Calculated properties

Q: What does r2SCAN meta-GGA give for an O atom (bonded to 2 In and 1 Ga; 3.08 Å from the defect) at an O vacancy (charge +2; the missing O was bonded to 2 In and 1 Ga; nearest metals In at 2.0 Å, In at 2.1 Å, Ga at 2.4 Å, In at 2.9 Å and Ga at 3.4 Å) in a-InGaO (In:Ga = 2:1) (remark: such values missed their lab check; a learned potential made the glass; includes a lasting rearrangement of the glass)?
A: The C_Q (e²qQ/h) of ¹⁷O is 5.92 MHz and the EFG tensor asymmetry is 0.45.

Task: estimate the RPBE ΔSCF on r2SCAN+rVV10 geometries result for an F atom (bonded to Ta; one of 3 alike) of intact adsorbed TaF5 on bare NiAl (110) substrate (1.08 nm⁻² coverage) (remark: not checked against measurements).
Answer: ΔE_B(F 1s) + Φ(adsorbate-free surface), relative to the average over 5 F bonded to Ta in gaseous TaF5 -3.39 eV

Task: estimate the B3LYP-D4/C-PCM result for the second transition state in the aqueous cleavage of the Ti-N bond of Ti(OOH)(OH)2-NHTi(OH)3 (a cluster model of titanium nitride in peroxide) by HF (3 further explicit waters, etchant at 1 mol/L, a path on which the metal first binds the new group; at this point: Ti-N breaks).
Answer: imaginary-mode frequency ν_i (magnitude) 85 cm^-1

Q: What does DFT (PBEsol) give for the band of the Si-O stretch of OH bonded to Hf and Si (one mode per cell) at the reacting site before the step (O)2HfCl2* + H2O → (O)2HfCl(OH)* + HCl (earlier: HfCl4 binds at O-H and loses Cl as HCl, then the grafted group loses Cl as HCl to another O-H) on SiO2 (amorphous, surface OH: 4.1 nm⁻²) (1.5 nm² surface cell) (remark: such values missed their lab check in r2SCAN+rVV10; one small patch, and a learned potential made the glass)?
A: The vibrational frequency in the harmonic approximation is 794 cm^-1.

Task: estimate the ωB97M-V/SMD//B3LYP-D4 with no outer waters result for the substitution step from [Sb(OH)6]⁻ to [Sb(H2PO4)(OH)5]⁻ in water (H3PO4 consumed, H2O released) (ligand, in any protonation state: phosphate) (remark: not checked against measurements, and ωB97M-V/SMD's mean absolute error on binding constants is 9.3 log units).
Answer: common logarithm of the reaction equilibrium constant at 25 °C 7.7 and standard reaction free energy ΔG° at 25 °C -43.8 kJ mol⁻¹

Task: estimate the transition-state theory on PBEsol result for a single zinc adatom at a close-packed step of Rh(100) (remark: the same calculation in r2SCAN+rVV10 missed its lab check on barriers).
Answer: Γ_hop per path on the terrace at 25 °C 22 s⁻¹, Γ_hop per path on the terrace at 100 °C 4100 s⁻¹, Γ_hop per path on the terrace at 250 °C 1.6e+06 s⁻¹ and Γ_hop per path on the terrace at 400 °C 4.2e+07 s⁻¹

Q: What does r2SCAN-D4/SMD//B3LYP-D4 give for the aqueous cleavage of the Si-Si bond of Si(OH)3-Si(SiH3)3 (a cluster model of silicon) by F⁻ (3 further explicit waters, etchant at 1 mol/L, associative path) (remark: this method missed its lab check)?
A: The Gibbs free energy of association of the separated reactants into the reactant complex at 25 °C is 4.8 kJ mol⁻¹, the Gibbs free energy of the first transition state (Si-F bond formation) relative to the separated reactants at 25 °C is 38.6 kJ mol⁻¹, the G_rel of the 1st intermediate (adduct, T = 25 °C, referenced to separated reactants) is 21.0 kJ mol⁻¹, the Gibbs free energy of the second intermediate (bond cleaved, new group on the central atom) relative to the separated reactants at 25 °C is -17.8 kJ mol⁻¹, the G(TS3, H transfer) − G(isolated reactants) at 25 °C is -10.2 kJ mol⁻¹ and the ΔG(separated reactants → product complex) at 25 °C is -67.7 kJ mol⁻¹.

Q: What does HSE06 hybrid DFT give for Sb on Ga's site in Ga3AlP4 [P-43m] (an ordered alloy)?
A: The zero-phonon line for electron capture in charge state +2 is 1.16 eV, the structural relaxation energy after a defect of charge +2 captures an electron is 0.24 eV, the mean energy of the phonons coupled to electron capture by a center of charge +2 is 40 meV, the Huang–Rhys factor (lower bound) for electron capture in the +2 charge state is 6.1, the classical barrier for electron capture by multiphonon emission at a center of charge +2 is 0.87 eV and the emission peak energy for radiative electron capture in charge state +2 is 0.92 eV.

Task: estimate the HISS result for Al-site Co (Co_Al) in alpha-alumina [R-3c, #167] (total spin moment of 0 μB in the 0 charge state and 1 μB in the -1 charge state, with a metastable structure in the -1 charge state) (remark: a lower electronic state was found; such values missed their lab check).
Answer: vertical optical emission energy, conduction band to defect, charge 0 before capture 3.64 eV, vertical excitation energy from the defect level to the CBM, initial charge state -1 6.86 eV, vertical photoluminescence energy for hole capture at charge -1 2.59 eV and vertical optical ionization energy, hole to the valence band, initial charge state 0 5.80 eV

Task: estimate the HSE06 on r2SCAN geometries result for an In atom (bonded to 6 O at 2.13 to 2.32 Å) in amorphous 3:2:1 indium-gallium-zinc oxide (defect-free quenched configuration #8) (remark: such values missed their lab check, which had only other elements; a learned potential made the glass).
Answer: ¹¹⁵In NQCC (C_Q) 200 MHz

Task: estimate the r2SCAN+rVV10 result for the reaction GeCl2(g) + H* → GeHCl2* (insertion in a surface bond) at a surface Sn atom next to Ge on H-covered Ge(001)-2×1 (2.56 nm² cell) (remark: not checked against measurements).
Answer: E_ads before reaction (negative = bound) -0.83 eV and E_rxn (product vs. separated reactants) -1.32 eV

Q: What does DD-PBE0 on HSE06 geometries give for a pair made of a missing N atom and Ga-site In (v_N–In_Ga) in hexagonal gallium nitride (charge +2, spin 1/2, about Cs symmetry, nucleus: Ga with 4 N at 1.94 to 1.95 Å, 3.29 Å from the atom with the most spin, mean of 2 alike)?
A: The local spin population from Voronoi analysis is 0.004 electrons.

Task: estimate the PBEsol on r2SCAN geometries result for Zr-site K (K_Zr) in ZrC (zirconium carbide) [Fm-3m, #225] (Δμ_i ≤ 0 and vacancy E_f ≥ 0 as the only bounds on the rich limits, no limits from other compounds) (remark: not checked against measurements).
Answer: dissolution energy of K from bulk K (Zr-rich) 8.71 eV and dissolution energy of K from bulk K (C-rich) 7.74 eV

Q: What does transition-state theory with Eckart tunneling on PW6B95-D3(BJ)//ωB97X-D3(BJ) give for the reaction SiH2I2(g) + SiH2Cl2(g) → SiHCl2SiHI2(g) + H2(g) (remark: not checked against measurements)?
A: The base-10 logarithm of the limiting high-pressure rate constant k_∞ in cm³ molecule⁻¹ s⁻¹ at 100 °C is -49.2, the base-10 logarithm of the limiting high-pressure rate constant k_∞ in cm³ molecule⁻¹ s⁻¹ at 200 °C is -42.0, the base-10 logarithm of the limiting high-pressure rate constant k_∞ in cm³ molecule⁻¹ s⁻¹ at 300 °C is -37.2 and the base-10 logarithm of the limiting high-pressure rate constant k_∞ in cm³ molecule⁻¹ s⁻¹ at 400 °C is -33.8.

Q: What does LC-ωPBE-D3(BJ)/SMD//B3LYP-D4 with no outer waters give for the aqueous conversion of [Ce(C2H5O7P2)(H2O)6] (dodecahedral, doublet, ligand bound by 2 phosphoryl O, protonated at alcohol O and phosphoryl O) to [Ce(C2H5O7P2)(H2O)5] (capped trigonal prismatic, doublet, ligand bound by 2 phosphoryl O, protonated at alcohol O and phosphoryl O) (balanced by liquid water; ligand, in any protonation state: 1-hydroxyethane-1,1-diphosphonate) (remark: not checked against measurements)?
A: The standard Gibbs free energy change at 25 °C is -3.4 kJ mol⁻¹.

Q: What does DFT (PBEsol) give for the band of the symmetric Hf-N stretch of N bonded to two C and Hf (mixed with the rock of CH3 bonded to N; symmetric N-C stretch of CH3 bonded to N; one mode per cell) at the reacting site after the step Si-H* + Hf(NMe2)4 → Si-Hf(NMe2)3* + HNMe2 on H/Si0.5Ge0.5(100)-(2×1) with two H per dimer (one on each atom) (1.2 nm² surface cell) (remark: one random arrangement of the alloy; the product may have lower forms)?
A: The mean internuclear distance r of the bonds taking part in the stretch is 2.008 Å.